Calculated properties

compound & symmetry & case & functional & result \\
\hline
Ag4Al3 & Immm, no. 71 & (100) face, 6.1 Å film & r²SCAN & work function 4.17 eV \\
Zn2SnAs3 & Cc, no. 9 & - & GGA-PBEsol & volume 23.8 Å³ per atom \\